[transition-state theory on r2SCAN+rVV10] borophosphosilicate glass with three B and two P to 14 Si (modelled as Si28B6P4O75), reaction P=O + HCl → P(Cl)-OH of one molecule with one P=O bond, at one 1.45 Å bond picked for a low transition state and for a low product, with the attacked P bonded to 4 O, and the double bond's O to 1 P (remark: not checked against measurements; the glass is a bond-switching model; no tunnelling or back reaction): lg A at 900 °C (prefactor A in s⁻¹, incl. ZPVE contribution) = 12.6